Computed values

HSE06 predicts that ordered Rb0.5Na0.5AlC2N4 [P4122, #91] has a calculated energy gap of 5.3 eV.
r2SCAN predicts that ZnSiS3(2 0 3) [P42/mnm, #136] (remark: perhaps lowered by a distortion) has a surface energy γ of 0.4 J/m².
r2SCAN, for the best-conducting or the mean polarisation predicts that Zr3GeO [Cmcm] (remark: above a zero of ε1 at 1.79 eV that is too damped to count) has an energy of the first plasmon for the polarisation of highest conductivity or averaged over polarisations of 17.28 eV.
r2SCAN gives the Fe-Ni-Cu compound Fe3Ni2Cu3 [P4/mmm, #123] (remark: the magnetic order is undecided) a maximum magnetic moment on an individual atom of 2.96 Bohr magnetons, a saturation magnetization of 1.29 T, a magnitude of the spin polarisation of the Fermi-level density of states of 50 % and an energy advantage of parallel spin alignment over the best alternative arrangement of 2 meV per magnetic atom.